Computed values

| crystal | symmetry | functional | formation energy [eV atom⁻¹] |
|---|---|---|---|
| MgPd6BBi | P42/mmc | DFT-r2SCAN | -0.41 |
| LuSBr | Pmmn | optB86b-vdW | -2.01 |
| K2BaPt3P3 | P-6m2 | DFT-r2SCAN | -0.80 |
| YZnGa | P63mc | DFT-r2SCAN | -0.68 |